Simulation summary

Task: estimate the r2SCAN+rVV10 result for ZrO<sub>2</sub> with the monoclinic P21/c structure and dual cation substitution by Y (6.25%) and Nb (6.25%) (clamped to the polar phase's (001) plane at -2% biaxial strain, in its own lowest orientation, one quasi-random Zr28Y2Nb2O64 cell) (remark: not checked against measurements).
Answer: tr(ε^S)/3 (static, relative) 19.5, out-of-plane static permittivity at fixed strain, long axis along the film normal and twofold axis in plane 16.4, mean electronic dielectric constant 4.96, lowest principal static κ at fixed strain 16.1, intermediate principal value of the clamped static dielectric tensor 20.7 and largest principal low-frequency dielectric constant, clamped (fixed strain) 21.6